CN|Si2|Br at +2% strain with 20×10¹² holes per cm² was studied in Quantum ESPRESSO (PBE, charged gate), where its bandgap Stark shift equals -31 meV, its gate bias equals -5.97 V and its SiO₂-equivalent thickness of the total gate capacitance equals 1.73 nm.
Within our DFT code (LDA, rigid bands), H|Si3Ge3|H at +1% strain with 6×10¹² electrons per cm² is found to have a bandgap Stark shift of -182 meV.
Within our DFT code (LDA, rigid bands), CH3|Si2|Cl at −0.7% strain with 8.5×10¹² electrons per cm² is found to have a bandgap Stark shift of -26 meV, a gate bias of 2.29 V and a SiO₂-equivalent thickness of the total gate capacitance of 1.67 nm.
CN|Si1Ge1|F with 20×10¹² holes per cm² was studied in our DFT code (LDA, charged gate), where its bandgap Stark shift equals -31 meV.